Computed values

## a free-standing (011) film of 8 cation layers cut from polar orthorhombic (Pca21) Hf0.5Zr0.5O2, polar axis c, Hf and Zr in alternate planes, with 1 × (O replaced by NH) on each face per 37 Å² cell, faces named by its polarization as cut
r2SCAN on r2SCAN+rVV10 geometries results
remark: not checked against measurements; the film left that phase as it relaxed, and what it became depends on the search
excess energy per surface area (mean of both faces, relative to the crystal and free NH3 and H2O at 0 K): 1.926 J/m²
energy relative to the bulk monoclinic (P21/c) phase and free NH3 and H2O at 0 K: 618.0 meV per cation

## gas-phase reaction BCl2(StBu) → BCl2(SH) + Me2C=CH2
CCSD(T)//PBE0-D3(BJ) results
remark: not checked against measurements
reaction enthalpy at 298 K: 77.3 kJ/mol

## the reaction Ru(dmbd)(CO)3* + O* → Ru(CO)3* + CH3C(CH2)C(CH2)(CH3)O* on Ru(0001), dmbd: 2,3-dimethylbutadiene
harmonic transition-state theory on rev-vdW-DF2 results
remark: this method missed its lab check on barriers; a ligand is bound by another atom than usual; only an estimate, as no saddle converged
log10 of the forward rate constant in s⁻¹ (200 °C, per site at unit coverages): -9.3
log10 of the forward rate constant in s⁻¹ (300 °C, per site at unit coverages): -5.1
log10 of the forward rate constant in s⁻¹ (400 °C, per site at unit coverages): -2.2

## melt-quenched amorphous InGaZnO4 (quench rate 270 K/ps), H atom (neighbours Zn at 1.71 Å (which has 3 O), Zn at 1.85 Å (4 O); nearest O at 2.50 and 2.57 Å) with the most spin in its sphere at interstitial H (charge 0; as H on metal; nearest metals Zn at 1.7 Å, Zn at 1.9 Å, In at 2.7 Å, Ga at 2.9 Å and Ga at 3.1 Å)
r²SCAN results
remark: a learned potential made the glass; the structure isn't a minimum in HSE06; this form is never the stable one in HSE06
isotropic ¹H hyperfine coupling: 633 MHz
principal ¹H hyperfine value (smallest in size): 631 MHz
principal ¹H hyperfine value (middle in size): 633 MHz
principal ¹H hyperfine value (largest in size): 637 MHz

## amorphous SiO2 with 4.1 OH per 100 Å² of surface, reaction O-H* + Ru(tmm)(CO)3 → O-Ru(CO)3(tmm·H)* (Ru(tmm)(CO)3 = tricarbonyl(trimethylenemethane)ruthenium) at a full inhibitor layer of 2,2,6,6-tetramethyl-3,5-heptanedione (enol) (bound by Hthd + OH* → C11H19O2* + H2O; 1.4 per nm²), simulation cell cross-section 1.45 nm²
optB88-vdW//r2SCAN+rVV10 results
remark: not checked against measurements; an unconfirmed saddle; one patch of a glass that a learned potential made; the reference layer relaxed to a lower form; the slab has a lower form
transition-state energy (relative to the separated reactants): 1.23 eV
activation barrier (from the adsorbed state): 1.98 eV
shift of the transition-state energy by the inhibitor (inhibited less uninhibited surface, each at its best site): 1.33 eV

## amorphous Al2O3 with 7.2 OH per 100 Å² of surface, reaction O-H* + GeCl4 → O-GeCl3* + HCl, simulation cell cross-section 1.11 nm²
r2SCAN+rVV10 results
remark: this method missed its lab check on barriers; one patch of a glass that a learned potential made; the slab has a lower form
transition-state energy (relative to the separated reactants): -0.67 eV

## halite-type Al0.83Sc0.17N with indium replacing 12.5% of the host cations, no applied stress, one SQS realization with cell contents Al34Sc8In6N48
GGA-PBEsol results
remark: not checked against measurements
lattice constant a: 4.220 Å

## amorphous In-Ga-O with In:Ga = 3:1, O atom (bonded to 3 In; 3.67 Å from the defect) at interstitial H (charge -1; as a hydroxyl; nearest metals In at 2.5 Å, In at 2.5 Å, In at 2.8 Å, In at 3.0 Å and In at 3.1 Å)
LAK on r2SCAN geometries results
remark: such values missed their lab check; a learned potential made the glass; it may ionize in a larger cell; metals trap two of the electrons, and in HSE06 such forms are almost never as stable as charge +1; includes a lasting rearrangement of the glass
quadrupole coupling C_Q of ¹⁷O: 4.45 MHz

## otherwise H-covered Si(001)-2×1, strained by +3.0% in its plane, reaction Cl* + H* → HCl(g) (recombinative desorption; both atoms leave one Si atom) with both atoms from the first of two neighbouring top atoms that aren't dimerised (SiH-Cl and SiH-H), 2.51 nm² cell
transition-state theory on ωB97M-V//r2SCAN+rVV10 with a CCSD(T) cluster correction results
remark: r2SCAN+rVV10 missed its lab check on barriers
log10 of the rate constant of crossing the barrier in s⁻¹ (400 °C): -8.1
log10 of the rate constant of crossing the barrier in s⁻¹ (600 °C): -3.0
log10 of the rate constant of crossing the barrier in s⁻¹ (800 °C): 0.1
log10 of the rate constant of crossing the barrier in s⁻¹ (1000 °C): 2.3

## reaction WCl3(g) + e⁻ → WCl2(g) + Cl⁻(g)
ωB97M-V//ωB97X-D3(BJ) results
remark: not checked against measurements; a ground state's spin is unsure
thermochemical threshold energy at 0 K: 0.87 eV

## NiAl (Pm-3m), free-standing (100) slab, 1.29 nm thick,, 9-atomic-layer slab, Al termination on both surfaces, 300 K, current ∥ [010], atomic-sphere projection
r²SCAN results
share of the ballistic conductance (layer 1 from the top, Al): 3.7 %
share of the ballistic conductance (layer 2 from the top, Ni): 22.8 %
share of the ballistic conductance (layer 3 from the top, Al): 2.0 %
share of the ballistic conductance (layer 4 from the top, Ni): 20.5 %
share of the ballistic conductance (layer 5 from the top, Al): 1.9 %

## Rh(CH2CHCHCH2)* + O* → Rh(CH2CHCCH2)* + OH* on Rh(111)
optB88-vdW//rev-vdW-DF2 results
remark: this method puts whole depositions too far uphill
reaction energy (each species adsorbed separately): 0.24 eV

## interstitial H in amorphous In-Ga-Zn oxide (In:Ga:Zn = 1:1:2), charge -1, with H bonded to Zn at 1.67 Å, Zn at 1.86 Å, In at 2.15 Å, and 2.46 Å from the nearest O
r²SCAN results
remark: a learned potential made the glass; this method's wavenumbers just missed their lab check
highest harmonic wavenumber of H: 1464 cm-1
Bader charge of H: -0.46 e

## gaseous IMe, name: 1,3-dimethylimidazol-2-ylidene
r2SCAN-D4//ωB97X-D3(BJ) results
remark: this method's mean absolute error is over its lab check's limit
vertical ionization energy: 7.91 eV

## NH2/NH-terminated β-Si3N4(0001) (6.0 NH2/nm², 6.0 NH/nm²), etch step (*N)2(*NH)Si(OCH3) + HF(g) + H2O(g) → (*N)2SiF(OCH3)···*NH2 + H2O(g) (HF adding across the Si-N back bond (to *NH), with H2O as the proton's relay), supercell cross-section 1.50 nm²
RPBE//r2SCAN+rVV10 results
remark: not checked against measurements
co-adsorption energy of both molecules before reaction (negative if bound): -0.63 eV
reaction energy (from the separated reactants to the separated products): 0.78 eV
reaction energy (from the separated reactants to the adsorbed products, before desorption): 0.64 eV
desorption energy of the gaseous product: 0.14 eV

## gas-phase reaction Zr(SiH3)(OMe)3 → Zr(OMe)3 + SiH3
r2SCAN-D4//PBE0-D3(BJ) results
remark: not checked against measurements
bond dissociation enthalpy at 298 K: 241.0 kJ/mol

## titanium-doped ZrO2 in the polar Pca2_1 phase, Ti on 9.38% of cation sites, no applied stress, one SQS realization with cell contents Zr29Ti3O64
HSE results
remark: not checked against measurements
mean optical permittivity: 4.76

## a Si dangling bond (backed by three Si) near the interface of Hf0.5Zr0.5O2/SiO2 on Si(001), 0.7 Å into the Si from interface 4, the lower (001) face of Si against SiO2
r²SCAN results
remark: one site in one model; the same calculation in HSE06 failed its lab check
transition level above valence band of Si (0/-1): 0.53 eV

## gaseous NCCC
ωB97M-V//ωB97X-D3(BJ) results
remark: not checked against measurements
adiabatic ionization energy: 11.57 eV

## pristine W(110), ordered monolayer of the thiol C12H26S (R-SH → RS* + ½ H2, R = dodecyl)
rev-vdW-DF2 results
remark: not checked against measurements; a small difference, which magnifies errors
reaction energy per added molecule (on going from 3.54 to 4.04 per nm², negative if favourable): -3.2 eV
reaction energy per added molecule (on going from 4.04 to 4.72 per nm², negative if favourable): -3.4 eV

## elementary step *MoBr4 → *MoBr3 + *Br on tetragonal-phase MoSi2(110) with mixed Mo/Si termination
optB88-vdW//rev-vdW-DF2 results
remark: the same calculation in rev-vdW-DF2 missed its lab check
activation barrier from the adsorbed reactant: 0.49 eV
energy of the transition state relative to the gas-phase reactant: -4.85 eV

## amorphous In-Zn oxide (In:Zn = 5:1), O atom (bonded to 4 In at 2.18 to 2.50 Å), defect-free, quenched sample 2
r2SCAN with semicore states results
remark: such values missed their lab check; a learned potential made the glass
quadrupole coupling C_Q of ¹⁷O: 4.41 MHz

## V_Ga close to the interface of amorphous Al2O3 deposited on amorphous InGaZnO4, depth in a-InGaZnO4 = 0.4 Å, relative to interface 1
HISS results
remark: one site in one model; includes a wider rearrangement of the stack; the same calculation in HSE06 missed its lab check
transition level above valence band of amorphous InGaZnO4 (+1/-1): 2.47 eV
transition level above valence band of amorphous InGaZnO4 (+1/-3): 2.52 eV

## SiO2 on fully strained Si0.75Ge0.25(001) (a_∥ = a_Si), Si dangling bond (backed by two Si and one Ge, a centre of the Pb family) near the interface, 0.9 Å into the Si0.75Ge0.25 from interface 1, total charge 0, reaction: Si• + H2 → Si-H + H
LC-ωPBE results
remark: one path at one site in one model; the released atom ends up bonded, not free; the same calculation in HSE06 missed its lab check
forward barrier: 0.99 eV